WNbCN [P4/mmm]
functional: DFT (PBEsol)
ΔHf: -0.37 eV atom⁻¹

Y₄As₂O₃ [P6̄m2]
functional: MACE-MPA-0+D3(BJ) (machine-learned potential)
ΔHf: -2.40 eV atom⁻¹

δ-MoN [P6₃mc]
functional: DFT-LDA
electronic DOS in a window of about ±0.4 eV centered on the Fermi energy: 0.396 states/eV per atom

CSi₃ [Pmn2₁]
functional: DFT (PBE)
theoretical density: 2.678 g/cm^3
mean nearest-neighbour distance: 1.935 Å
cell parameter a: 3.396 Å
cell length b: 5.793 Å
c-axis lattice parameter: 6.067 Å
mean distance between the carbon site and the 4 closest atoms: 1.952 Å

PdAuSn8 [C222]
functional: r2SCAN meta-GGA
ΔHf: -0.06 eV atom⁻¹

beta-Si₃N₄, -1% biaxial strain in the (10-10) plane
functional: GFN1-xTB (tight binding)
me*: 1.22 m0
expt.: Si3N4 (amorphous): electron mass 0.5 m_e (film, approximate value)

α-CdIn₂Se₄, -0.5% biaxial strain in the (001) plane
functional: DFT (PBEsol)
me*: 0.11 m0
expt.: unstrained CdIn2Se4 (α, P-42m): electron mass 0.15 m_e (300 K, thermoelectric power)

Pt₂Al₃ [P3̄m1], -2.4% biaxial strain in the (0001) plane, other dimensions held
functional: DFT (PBEsol)
mean nearest-neighbour distance: 2.486 Å
shortest Pt–neighbor distance in the first coordination shell: 2.477 Å
first-shell Pt bond distance (max.): 2.928 Å

Zn₂SnSiO₆ [R3]
functional: rigid-ion Morse (force field)
c44: 41.57 GPa
VRH Poisson's ratio: 0.313

Ba2MnNiO6 [P4/mmm]
functional: PET-OMat-S (machine-learned potential)
volume per atom: 13.2 A^3/atom

CsRbPdBr5Cl [Imm2]
functional: r2SCAN meta-GGA
cell parameter a: 7.412 Å
cell length b: 7.466 Å
c-axis lattice parameter: 10.64 Å
theoretical density: 4.287 g/cm^3
mean nearest-neighbour distance: 2.732 Å

B2 NbRu
functional: PW91
computed electronic band gap: 0.00 eV